Q: What does HSE06 ΔSCF on r²SCAN+rVV10 geometries give for a Cl atom (bonded to Si, and to Ge of the surface) of intact adsorbed Si2Cl6 on clean Ge(100)-p(2×2) surface with asymmetric dimers (coverage 0.78 per nm²) (remark: its lab check passed, but had no case like this; at best metastable, as a reacted form is lower)?
A: The core-level Cl 2p3/2 binding energy (from the vacuum level of the adsorbate-free surface, calibrated to one measured line) is 204.39 eV.

Task: estimate the PBEsol ΔSCF on r²SCAN+rVV10 geometries result for a Cl atom (bonded to B, and to Zr of the surface; one of 2 alike) of intact adsorbed BCl3 on bare monoclinic-phase ZrO₂ (-111) substrate (coverage 0.75 per nm²) (remark: its lab check passed, but had no case like this).
Answer: core-level Cl 2p3/2 binding energy (from the vacuum level of the adsorbate-free surface, calibrated to one measured line) 204.02 eV